Computed values

formula & symmetry & case & functional & remark & result & experiment \\
\hline
In3GaSe3S & - & sheet, +1.5% biaxial strain in its plane & PBEsol & - & electron affinity (EA) 4.63 eV & - \\
HfVS4 & C2/m & no spin & PBE & doubtful & density of states N(E) averaged over approximately E_F ± 0.4 eV 0.571 states/eV per atom & - \\
Si2CGe & P3m1, no. 156 & - & PBEsol & - & density of states N(E) averaged over approximately E_F ± 0.2 eV 0.194 states/eV per atom & - \\
Cd4Hg2SSe5 & P3m1, no. 156 & uniaxially strained by -0.5% along [0001] & LDA & - & strain energy E_s 0.150 meV per atom; uniaxial stress σ (positive in tension) -0.314 GPa & - \\
Sr2HfSnO6 & I4/m, no. 87 & - & PBEsol & doubtful & hole effective mass (harmonic mean over directions) 2.077 m_0 & - \\
KW2Se4 & Fd-3m & at 3 GPa & PBEsol & - & a-axis lattice constant 11.12 Å; calculated density 6.991 g/cc; average nearest-neighbor distance ⟨d_NN⟩ 2.598 Å; average distance from the Se site to its 3 nearest neighbors 2.560 Å & - \\
In2O3 & Pbcn & -1.2% uniaxial strain along [001] & PBEsol & - & electron effective mass m* 0.14 m_0 & unstrained In2O3 (cubic, Ia-3): electron mass 0.3 m_e \\
Sc2Ge2Se5 & P-3m1, no. 164 & - & rVV10 & - & computed smallest direct gap 0.837 eV & - \\